Computed values

crystal; symmetry; method; result
Ba2ZnSe3; Pnma; HSEsol; E_f -1.8 eV per atom
(P3N3Br2Cl4)(Br2); Cm; r2SCAN+D4; "mass density 2.75 g/cm³; E_hull (compound itself excluded from the hull) 51 meV per atom"
ReClF4; Cm; r2SCAN+rVV10; atomic volume 16 Å³ per atom
Rb2HfOF4; P4/mmm; DFT (r2SCAN); E_f -3.5 eV per atom
S5O8Cl6; C2; r2SCAN+D4; calculated smallest direct gap 2.34 eV
stannite Cu2HgSiTe4; -; r2SCAN+rVV10; magnetization M 0.0 μB/atom
ThMn2BiN; Cmcm; r2SCAN+rVV10; "largest local moment 3.94 μ_B; saturation magnetic polarisation Js 0.00 T; magnitude of the spin polarisation of the Fermi-level density of states 0.0 %"
CaMgMnBi2; P-3m1; DFT (r2SCAN); "largest local moment 4.36 μ_B; saturation magnetic polarisation Js 0.00 T; E(lowest non-FM order) − E(FM) -183 meV per magnetic atom"
NdThOs3Si3; P4/nmm; DFT (r2SCAN); E_f -0.7 eV per atom
Co5S4; P-43m; DFT (r2SCAN); "mass density 4.92 g/cm³; cohesive energy (E_coh) 4.26 eV per atom; total density of states (TDOS) at EF 0.428 per eV per atom"
Rb3Rh; Fm-3m; r2SCANh; "calculated smallest direct gap 0.66 eV; mass density 4.15 g/cm³"
LiReF8; P4/nnc; DFT (r2SCAN); calculated energy band gap 1.8 eV